First-principles data

crystal	system	functional	remark	difference of the Hf 4f binding energy from that of gaseous HfF4 (the solid's counted from the Fermi level, and the gas's from the vacuum level) [eV]
(001)-oriented monoclinic HfO₂ between (001)-oriented Ti₃AlC electrodes	Hf atom (bonded to 7 O at 2.02 to 2.32 Å; bonded to the added O; 3.0 Å into the monoclinic HfO2(001) from the electrode's outer plane) at interstitial O (1.9 Å into the monoclinic HfO2(001) from the electrode's outer plane) in a stack	r2SCAN ΔSCF	atoms' shifts narrowly missed their lab check; one small model of the interface; the stack's own moments are left out; a final state screened by an electron from the metal, up to 1 eV under the poorly screened one; the oxide's binding energies are probably too high	-8.21
W(110)-electrode/monoclinic HfO₂(010)/W(110)-electrode structure	Hf atom (bonded to 5 O at 2.08 to 2.18 Å and 1 W at 3.15 Å; 4.3 Å from the defect's centre; 3.0 Å into the monoclinic HfO2(010) from the electrode's outer plane) at N on O's site (1.5 Å outside the electrode's outer plane) in a stack	LAK ΔSCF on r2SCAN geometries	atoms' shifts narrowly missed their lab check; one small model of the interface; atoms move off their sites; a final state screened by an electron from the metal, up to 1 eV under the poorly screened one; the oxide's binding energies are probably too high	-8.83